First-principles data

With r²SCAN, we obtain for Th2N2H [P-3m1] a ρ_calc of 9.40 g/cm³, a formation energy ΔEcp relative to the most competing phases of 191 meV per atom, a cohesive energy per atom of 6.14 eV atom⁻¹ and a density of states at the Fermi energy of 0.62 per eV per atom.

With r²SCAN, we obtain for Cu2Ni13V3 [Cmmm] a ρ_calc of 8.88 g/cm³, a formation energy ΔEcp relative to the most competing phases of 29 meV per atom, a cohesive energy per atom of 4.69 eV atom⁻¹ and a density of states at the Fermi energy of 0.64 per eV per atom.

With r²SCAN, we obtain for Pd15La4NaH [R3m] (ISPIN = 1) a ρ_calc of 9.95 g/cm³, a cohesive energy per atom of 4.50 eV atom⁻¹ and a density of states at the Fermi energy of 0.272 per eV per atom.

Calculations on Ir5ULa12O36 [P-1] with r²SCAN yield a ρ_calc of 7.03 g/cm³, a formation energy ΔEcp relative to the most competing phases of 31 meV per atom and a cohesive energy per atom of 6.17 eV atom⁻¹.